Computed values

1. intermetallic TiVGa2 (P4/mmm, no. 123): r²SCAN worst-axis resistivity scaling figure of merit ρ0 × λ 16.6 ×10⁻¹⁶ Ω m²
2. lutetium iron boride (LuFe4B) (P6/mmm, no. 191): r²SCAN worst-axis resistivity scaling figure of merit ρ0 × λ 23.3 ×10⁻¹⁶ Ω m², transport spin polarisation 59 %
3. LaY9In2 (P4/mmm): r²SCAN worst-axis resistivity scaling figure of merit ρ0 × λ 49.9 ×10⁻¹⁶ Ω m²
4. intermetallic Hf2Cu3Au (P4mm, no. 99): r²SCAN worst-axis resistivity scaling figure of merit ρ0 × λ 34.2 ×10⁻¹⁶ Ω m², transport spin polarisation -8 %
5. intermetallic HfTi4Rh (C2/m, no. 12): r²SCAN worst-axis resistivity scaling figure of merit ρ0 × λ 25.9 ×10⁻¹⁶ Ω m²
6. intermetallic YRh2Cu3 (P6/mmm, no. 191): r²SCAN worst-axis resistivity scaling figure of merit ρ0 × λ 14.0 ×10⁻¹⁶ Ω m², transport spin polarisation 32 %
7. intermetallic CuAuIn (Imma, no. 74): r²SCAN worst-axis resistivity scaling figure of merit ρ0 × λ 12.9 ×10⁻¹⁶ Ω m²
8. intermetallic CaPdCu4 (P-6m2, no. 187): r²SCAN worst-axis resistivity scaling figure of merit ρ0 × λ 13.9 ×10⁻¹⁶ Ω m²